Computed values

DFT (PBEsol) gives Ag at the Al position (Ag_Al) in scandium trialuminide (space group Pm-3m) (remark: not checked against measurements) a formation energy relative to that of Ag's most stable site (extreme Al-rich limit, where a native defect costs no energy) of 0.00 eV, a formation energy relative to that of Ag's most stable site (extreme Sc-rich limit, where a native defect costs no energy) of 0.00 eV and a formation energy relative to that of Ag's most stable site (chemical potentials midway between their two extremes) of 0.00 eV.
DFT (r2SCAN) predicts that Ag at the Si position (Ag_Si) in cobalt monosilicide (space group P2_13) (remark: not checked against measurements; it's magnetic in only some functionals) has a formation energy relative to that of Ag's most stable site (extreme Co-rich limit, where a native defect costs no energy) of 0.00 eV, a formation energy relative to that of Ag's most stable site (extreme Si-rich limit, where a native defect costs no energy) of 1.75 eV and a formation energy relative to that of Ag's most stable site (chemical potentials midway between their two extremes) of 0.08 eV.
DFT (r2SCAN) gives Ag at the Cu position (Ag_Cu) in copper dialuminide (space group I4/mcm) (remark: not checked against measurements) a formation energy relative to that of Ag's most stable site (extreme Cu-rich limit, where a native defect costs no energy) of 0.85 eV, a formation energy relative to that of Ag's most stable site (extreme Al-rich limit, where a native defect costs no energy) of 0.00 eV and a formation energy relative to that of Ag's most stable site (chemical potentials midway between their two extremes) of 0.18 eV.
DFT (PBEsol) predicts that Ag at the Ni position (Ag_Ni) in nickel monosilicide (space group Pnma) (remark: not checked against measurements) has a formation energy relative to that of Ag's most stable site (extreme Ni-rich limit, where a native defect costs no energy) of 1.93 eV, a formation energy relative to that of Ag's most stable site (extreme Si-rich limit, where a native defect costs no energy) of 0.00 eV and a formation energy relative to that of Ag's most stable site (chemical potentials midway between their two extremes) of 0.00 eV.
DFT (PBEsol) predicts that Ag on Si's site in MoSi2 (space group I4/mmm) (remark: not checked against measurements; may not be converged with the cell's size) has a formation energy relative to that of Ag's most stable site (extreme Mo-rich limit, where a native defect costs no energy) of 0.00 eV, a formation energy relative to that of Ag's most stable site (extreme Si-rich limit, where a native defect costs no energy) of 3.70 eV and a formation energy relative to that of Ag's most stable site (chemical potentials midway between their two extremes) of 0.00 eV.
RPBE gives Ag at the Al position (Ag_Al) in nickel monoaluminide (space group Pm-3m) (remark: not checked against measurements) a formation energy relative to that of Ag's most stable site (extreme Ni-rich limit, where a native defect costs no energy) of 0.00 eV, a formation energy relative to that of Ag's most stable site (extreme Al-rich limit, where a native defect costs no energy) of 0.79 eV and a formation energy relative to that of Ag's most stable site (chemical potentials midway between their two extremes) of 0.00 eV.
DFT (PBEsol) gives Ag at an interstitial site (Ag_i) in cobalt disilicide (space group Fm-3m) (remark: not checked against measurements; may not be converged with the cell's size) a formation energy relative to that of Ag's most stable site (extreme Co-rich limit, where a native defect costs no energy) of 0.70 eV, a formation energy relative to that of Ag's most stable site (extreme Si-rich limit, where a native defect costs no energy) of 1.55 eV and a formation energy relative to that of Ag's most stable site (chemical potentials midway between their two extremes) of 1.12 eV.